DFT results

1. tetragonal AuNi₈ (I4/mmm, tetragonal), Pd-on-Ni substitution (next to 2 Au and 10 Ni), dopant: Pd, 4.17%: r²SCAN density of states within about 0.4 eV of the Fermi energy 1.163 states/eV per atom, spin polarization near the Fermi level -75.30 %, net spin magnetisation per cell 17.82 Bohr magnetons, largest on-site spin moment 0.838 Bohr magnetons
2. Y6Rh5Cu (Cmmm), (010) surface, 14.3 Å film: DFT-LDA (remark: doubtful: it includes the strain energy of another functional's geometry) surface energy per unit area 1.60 J/m^2
3. monoclinic IO₅Sr₂ (100) (C2, monoclinic), 4.5 Å thick film: r²SCAN density of states within about 0.2 eV of the Fermi energy 0.340 states/eV per atom
4. rhombohedral Al₂PtSr (R3̄m, rhombohedral): GGA-PBEsol cell volume per atom 22.5 Å³ per atom